Task: estimate the DFT-HSE06 result for Al$_{5}$CoIr$_{4}$(110) surface (space group P4/mmm) (t$_{film}$ = 4.2 Å).
Answer: vacuum work function 4.90 eV

Q: What does DFT-PBEsol give for Sn$_{6}$Fe$_{6}$Hf(10-11) surface (space group P6/mmm) (t$_{film}$ = 8.1 Å) (remark: not the ground state)?
A: The vacuum work function is 4.43 eV.

Task: estimate the HSE12 result for NiCo$_{4}$Fe(11-20) surface (space group P3m1) (t$_{film}$ = 7.4 Å) (remark: doubtful: the run may have ended in a false, metastable or unconverged electronic or spin state).
Answer: vacuum work function 4.02 eV

Task: estimate the DFT-r2SCAN result for the (11-20) surface of Ba2PtAl2 (space group R-3m) (8.6 Å film).
Answer: vacuum work function 2.53 eV

Task: estimate the DFT (LDA) result for the (100) surface of SrPdCuGe2 (space group I-4m2) (4.3 Å film).
Answer: vacuum work function 3.78 eV

Q: What does DFT-PBEsol give for the (001) surface of Y5GeTe4 (space group I4/m) (9.0 Å film)?
A: The vacuum work function is 3.10 eV.

Task: estimate the r2SCAN+D3(BJ)-ATM result for AlCu$_{4}$Ag$_{2}$(11-20) surface (space group R3m) (t$_{film}$ = 6.8 Å).
Answer: vacuum work function 4.26 eV

Task: estimate the r2SCAN+rVV10 result for ZnNiRhHf(100) surface (space group I-4m2) (t$_{film}$ = 4.0 Å).
Answer: vacuum work function 4.22 eV

Q: What does DFT-PBEsol give for Ga$_{2}$AuLa$_{3}$(110) surface (space group P4/mmm) (t$_{film}$ = 7.9 Å)?
A: The vacuum work function is 3.27 eV.

Q: What does MGGAC give for WZrSi(001) surface (space group Pnma) (t$_{film}$ = 8.2 Å)?
A: The vacuum work function is 4.26 eV.

Task: estimate the DFT-r2SCAN result for ZnYSbO(100) surface (space group P4/nmm) (t$_{film}$ = 6.1 Å) (remark: doubtful).
Answer: vacuum work function 3.13 eV

Task: estimate the HISS result for Zn$_{4}$AgSr$_{5}$(101) surface (space group P4/mmm) (t$_{film}$ = 11.2 Å).
Answer: vacuum work function 2.98 eV

Task: estimate the DFT-PBEsol result for NiCaSb$_{2}$(100) surface (space group P4/nmm) (t$_{film}$ = 6.5 Å).
Answer: vacuum work function 3.71 eV

Task: estimate the vdW-DF2 result for a (110) film of AgIn5 (about 9 Å thick).
Answer: vacuum work function 3.92 eV

Task: estimate the HISS result for a (001)-oriented film of Ni$_{2}$PtCo$_{3}$ (≈10 Å thick, Co → Cu substitution at the outermost Co sites) (remark: doubtful: the run may have ended in a false, metastable or unconverged electronic or spin state).
Answer: vacuum work function 4.12 eV

Task: estimate the HSEsol result for the (100) surface of Ti2CoIn (space group C2/m) (18.5 Å film).
Answer: vacuum work function 3.01 eV